DFT results

Q: What does HSE06 give for SnTe5 in P2/m?
A: The calculated band gap with spin-orbit coupling is 0.00 eV.

Task: estimate the r2SCAN+U result for NiZnGe₂O₆ in P2₁/c.
Answer: nearest neighbours (Ge–O) 1.72 Å, nearest neighbours (Zn–O) 1.97 Å and nearest neighbours (Ni–O) 2.04 Å

Q: What does r2SCAN+U give for ZnCrO(AsO4) in Pnma?
A: The net magnetic moment is 0.38 μB/atom.

Task: estimate the r2SCAN result for Ti8Si2C3N3 in P-3m1.
Answer: electrons per atom (filled shells, N 2p) 4.2 and band centre from the Fermi level (filled shells, N 2p) -5.65 eV

Task: estimate the r2SCAN result for IrSrAs₂ in R3̄m.
Answer: quadrupole coupling size (As) 26.1 MHz and highest NQR line (As) 13.1 MHz

Task: estimate the r2SCAN result for Ga₅AuBa₂ in Cmcm.
Answer: calculated band gap with spin-orbit coupling 0.00 eV

Q: What does r2SCAN give for RuBa₂Rb₃O₆ in C2/m?
A: The calculated least direct gap is 1.67 eV.

Task: estimate the r2SCAN result for FeMn₄Zr₅ in P4/mmm.
Answer: resistivity times mean free path along worst axis 17.4 ×10⁻¹⁶ Ω m² and spin polarisation of current 12 %

Task: estimate the r2SCAN+U result for MoSnF₆ in P1̄.
Answer: calculated band gap 1.78 eV

Q: What does r2SCAN shifted to the HSE06 gap give for HfZnN₂ in I4₁/amd?
A: The calculated onset above band gap is 0.84 eV, the onset of direct absorption at 10 per μm is 3.88 eV, the direct absorption at 589 nm is 0.00 per μm and the efficiency of an ideal solar cell 0.5 μm thick by direct absorption is 3.4 %.

Task: estimate the r2SCAN+rVV10 result for BiBa₂Br in R3̄m.
Answer: electron mass (in the ab plane) 0.43 m_e and electron mass (along c) 0.38 m_e

Q: What does r2SCAN give for SrSi in Cmcm?
A: The elastic constant (C44) is 27.8 GPa, the elastic constant (C55) is 41.1 GPa and the elastic constant (C66) is 34.5 GPa.

Q: What does r2SCAN with spin–orbit coupling give for GaN in P4₂/mnm?
A: The valence spin splitting is 0.00 meV, the valence spin splitting coefficient α is 0.00 eV Å, the conduction spin splitting is 0.00 meV and the conduction spin splitting coefficient α is 0.00 eV Å.

Q: What does r2SCAN give for HfAs2 in I4/mcm?
A: The colour CIELAB (L*) is 74, the colour CIELAB (a*) is 1, the colour CIELAB (b*) is -3 and the colour CIELAB (C*) is 3.

Q: What does r2SCAN give for Au₇Ag₄Pd in P1̄?
A: The mean Bader basin volume (Pd) is 15.9 Å³, the mean Bader basin volume (Ag) is 15.5 Å³ and the mean Bader basin volume (Au) is 18.3 Å³.

Q: What does r2SCAN give for MgTiIrGa in F-43m?
A: The absorption of a small sphere in water (400 to 700 nm) is 13 μm²/μm³ and the absorption of a small sphere in water (700 to 1350 nm) is 2.5 μm²/μm³.

Task: estimate the r2SCAN result for RuLa₃Ge₂ in Pnma.
Answer: volume 26.6 Å³/atom

As measured, PbS (Fm-3m) has a formation enthalpy of -99 kJ/mol (298 K).
Task: estimate the r2SCAN+rVV10 result for galena (PbS) in Fm-3m.
Answer: formation energy -0.67 eV/atom

Task: estimate the r2SCAN result for In₂Co₃Ge₂ in C2/m.
Answer: nearest neighbours (Co–Ge) 2.33 Å and nearest neighbours (Co–In) 2.59 Å

Task: estimate the HSE06 result for C₁₄H₁₆N₂S₄ in C2/c.
Answer: calculated least direct gap 4.41 eV and calculated band gap with spin-orbit coupling 4.39 eV

Q: What does r2SCAN+rVV10 give for C22H18CuN10O14S4 in P-1?
A: The field gradient Vzz (Cu) is -8.80 ×10²¹ V/m², the field gradient's asymmetry (Cu) is 0.25, the quadrupole coupling size (Cu) is 46.8 MHz and the highest NQR line (Cu) is 23.7 MHz.

Q: What does r2SCAN give for YIrB4 in Pbam?
A: The calculated band gap with spin-orbit coupling is 0.00 eV.

Task: estimate the r2SCAN with spin–orbit coupling result for CsRbGeSe3 in C2/m.
Answer: valence spin splitting 0.00 meV, valence spin splitting coefficient α 0.00 eV Å, conduction spin splitting 0.00 meV and conduction spin splitting coefficient α 0.00 eV Å

Q: What does r2SCAN give for NiMoB in P2₁/m?
A: The interband ε2 (0.5 eV) is 79, the interband ε2 (0.75 eV) is 52, the interband ε2 (1 eV) is 40, the interband ε2 (1.25 eV) is 35, the interband ε2 (1.5 eV) is 33 and the interband ε2 (2 eV) is 31.

Q: What does r2SCAN give for CuMn₂Sb₃ in P4̄m2?
A: The nearest neighbours (Cu–Sb) is 2.71 Å, the nearest neighbours (Mn–Cu) is 2.81 Å and the nearest neighbours (Mn–Sb) is 2.81 Å.

Q: What does r2SCAN give for AgMn4Se8 in F-43m?
A: The shear modulus is 15.9 GPa, the Young's modulus is 43.0 GPa, the Poisson ratio is 0.35, the density is 5.47 g/cm³, the hydrostatic bulk modulus is 48.7 GPa and the universal anisotropy index is 0.39.

Task: estimate the r2SCAN result for Zn₂Ag₅Ca₅ in C2/m.
Answer: plasma frequency 4.04 eV, rms Fermi velocity 5.49 ×10⁵ m/s, resistivity times mean free path 17.9 ×10⁻¹⁶ Ω m², lowest plasma frequency 3.40 eV, highest plasma frequency 4.37 eV and resistivity times mean free path along best axis 15.4 ×10⁻¹⁶ Ω m²

Q: What does r2SCAN+U give for KCoCO₇P in P1̄?
A: The electrons per atom (filled shells, P 3p) is 1.0, the band centre from the valence band top (filled shells, P 3p) is -5.10 eV, the electrons per atom (filled shells, O 2p) is 4.8 and the band centre from the valence band top (filled shells, O 2p) is -2.93 eV.

Task: estimate the HSE06 result for OsAlPbO₆ in P312.
Answer: calculated band gap 0.61 eV

Task: estimate the r2SCAN result for AlAgSc in P6̄m2 (remark: metallic, and in good metals electrons carry most of the heat).
Answer: bulk over shear modulus 1.73, longitudinal sound speed 5.49 km/s, transverse sound speed 3.14 km/s, mean sound speed 3.49 km/s, Debye temperature 391 K and minimum lattice thermal conductivity 0.93 W/(m K)

Q: What does r2SCAN give for MgCuO₂ in I4₁/amd?
A: The energy above hull is 56 meV/atom, the cohesive energy is 4.64 eV/atom and the density is 5.12 g/cm³.

Q: What does r2SCAN give for CuTaTi₂ in P4/mmm?
A: The permittivity at 633 nm (ε1) is -9.5 and the permittivity at 633 nm (ε2) is 21.